DFT results

When a substitutional hafnium impurity on a host site 0.7 Å below the stepped (211) face of rhodium is calculated with RPBE on rescaled rev-vdW-DF2 geometries (remark: the same calculation in rev-vdW-DF2 missed its lab check on pure metals), the substitution energy (Hf taken from solid Hf, Rh returned to solid Rh) is -2.67 eV and the segregation energy (from the like site 4.5 Å deep, negative if this site is favored) is -0.47 eV.

When an O atom (bonded to 2 In, 1 Ga and 1 Zn; 3.40 Å from the defect) at interstitial H (charge -1; as a hydroxyl; nearest metals Ga at 2.3 Å, In at 2.5 Å, Ga at 2.6 Å, In at 2.8 Å and Ga at 2.9 Å) in amorphous InGaZnO_x (In/Ga/Zn molar ratio 1/2/1) is calculated with r²SCAN (remark: not checked against measurements; a learned potential made the glass; it may ionize in a larger cell; metals trap two of the electrons, and in HSE06 such forms are almost never as stable as charge +1; includes a lasting rearrangement of the glass; without the cell's charged background, about 0.2 eV higher per unit of positive charge; with the core hole its sign may differ), the initial-state O 1s binding-energy shift (relative to its element's mean in the defect-free film) is 0.51 eV and the initial-state O 1s binding-energy shift (relative to the same atom without the defect) is -0.07 eV.

When an O atom (bonded to 2 In and 1 Ga; 2.94 Å from the defect) at an O vacancy holding one H (charge +1; as H on metal; the missing O was bonded to 1 In, 1 Ga and 1 Zn; nearest metals In at 2.1 Å, Zn at 2.4 Å, Ga at 3.3 Å, In at 3.5 Å and Zn at 3.7 Å) in InGaZnO4 (amorphous, low density, 5.24 g/cm³) is calculated with LAK on r2SCAN geometries (remark: such values missed their lab check; a learned potential made the glass; includes a lasting rearrangement of the glass), the quadrupole coupling C_Q of ¹⁷O is 4.95 MHz.

When the reaction Mo(CH3C(CH2)(CH3)N)((CH3)3CN)* → Mo((CH3)3CN)* + CH3C(CH2)(CH3)N* on Si-terminated Mo3Si(110) is calculated with rev-vdW-DF2, the Mo-N distance in the transition state (breaking bond) is 2.88 Å, the magnitude of the transition state's imaginary frequency (rigid slab) is 129 cm-1, the net Bader charge on the adsorbate in the transition state is -1.44 e and the zero-point correction to the forward barrier is -0.01 eV.

When the oxygen–hafnium neutral-atom pair in isolation (ΔE = E_pair − ΣE_atom, lowest electronic state identified) is calculated with scalar-relativistic Hartree-Fock (remark: not checked against measurements), the interaction energy (0.2 Å apart) is 9071.3 eV, the interaction energy (0.25 Å apart) is 5532.7 eV, the interaction energy (0.3 Å apart) is 3592.5 eV, the interaction energy (0.35 Å apart) is 2401.5 eV, the interaction energy (0.4 Å apart) is 1648.4 eV and the interaction energy (0.45 Å apart) is 1165.6 eV.

We ran PBEsol (partly with r2SCAN force constants) + T-matrix and Boltzmann transport on a magnesium-on-zirconium substitution in monoclinic ZrO2 in P2_1/c (q = -2, defect density 1×10²⁰ cm⁻³, without phonon-carrier scattering, orientational average) (remark: the same calculation in r2SCAN missed its lab check on dopants that give free carriers; the host's anharmonic force constants fit less well than usual) and found that its lattice thermal conductivity at 300 K (with only the defect's mass change) is 10.4 W/(m K).

When one In-for-Al substitution 4.0 Å deep in Al3Ti(110) with Al termination is calculated with BEEF-vdW on rescaled rev-vdW-DF2 geometries (remark: the same calculation in rev-vdW-DF2 missed its lab check on pure metals; not fully relaxed), the substitution energy (In taken from gaseous InH3 minus 3/2 H2, Al returned to solid Al) is -0.96 eV.

We ran r2SCAN+rVV10 on oxygen-deficient antipolar Pbca ZrO2 with cation fractions of 6.25% La and 6.25% Al compensated by vacancies at 3.12% of the oxygen positions (relaxed lattice parameters and positions (zero stress), one Zr28La2Al2O62 SQS, no configurational averaging) and found that its effective coordination number of O is 3.3 and its mean bond length of O is 2.130 Å.